Computed values

O vacancy with added NH near the interface of SiO2 on Si(001) (model 2), 0.2 Å into the amorphous SiO2 from interface 1 / HISS (remark: one site in one model; shallow levels aren't counted) / q for all E_F within the Si band gap: 0.00 e
interstitial Si near the interface of Si4O5N2 on Si(001), 1.6 Å into the Si from interface 1, bonded to 1 N + 1 O + 1 Si at charge +2, bonded to 2 Si at charge -1 / HISS (remark: one site in one model; shallow levels aren't counted; the defect moves or rebonds away from this site) / q for all E_F within the Si band gap: 0.00 e
O vacancy with added 2 H near the interface of HfO2/SiO2 on Si(001), 0.1 Å into the amorphous SiO2 from interface 1, the upper (001) face of Si against SiO2 / r²SCAN (remark: one site in one model; shallow levels aren't counted) / q for all E_F within the Si band gap: 0.00 e
interstitial hydrogen near the Si3N4/Si(111) heterointerface, 3.1 Å into the amorphous Si3N4 from interface 2, bonded to 2 Si at charge +1, bonded to 1 Si at charge -1 / HISS (remark: one site in one model; shallow levels aren't counted; includes a wider rearrangement of the stack) / q for all E_F within the Si band gap: 1 e
interstitial O near the interfaces of ZrO2 on an interfacial SiO2 layer on Si(001), 2.3 Å into the amorphous SiO2 from interface 3, the second interface of SiO2 with ZrO2, bonded to 1 O + 1 Si at charge 0 / HSE06 (remark: one site in one model; shallow levels aren't counted) / q for all E_F within the Si band gap: 0.00 e